Simulation summary

Crystal  Theory  Length of the La-Cl bond to the dissociating ligand before dissociation [Å]  Summed Wiberg-Mayer bond order to the departing ligand  Compliance-based force constant of the bond that breaks [N/m]  Bader charge of the leaving ligand in the reactant [e]  Electronic dissociation energy to frozen fragments [kJ mol⁻¹]
gas-phase reaction LaCl3 → LaCl2 + Cl  PBE0-D3(BJ)  2.573  1.01  160  -0.70  517